Formula, Method, Remark, Result
"Al2O3–SiO2–GeO2–La2O3 glass (31.2 mol% Al2O3, 34.7 mol% SiO2, 26.4 mol% GeO2, 7.6 mol% La2O3)", r2SCAN+rVV10, a learned potential made the glass; this method failed its lab check; its conductivities tend to be low, Allen-Feldman thermal conductivity at 300 K 0.826 W/(m K); thermal diffusivity at 300 K 0.389 mm²/s
Si23As10Te67 glass (at.%), r2SCAN+rVV10, a learned potential made the glass, density 4.709 g/cm³; Young's modulus 17.408 GPa; mean coordination 2.597; mean bond length 2.580 Å; formation energy 0.041 eV/atom
"SiO2–ZnO–B2O3–Al2O3 glass (62 mol% SiO2, 21.1 mol% ZnO, 9.4 mol% B2O3, 7.6 mol% Al2O3)", r2SCAN+rVV10, a learned potential made the glass, longitudinal speed of sound 5.19 km/s; transverse speed of sound 2.99 km/s
"SnO2–MgO–Ga2O3 glass (60 mol% SnO2, 28.9 mol% MgO, 11.1 mol% Ga2O3)", r2SCAN+rVV10, a learned potential made the glass, electronic dielectric constant 3.85; static dielectric constant 13.8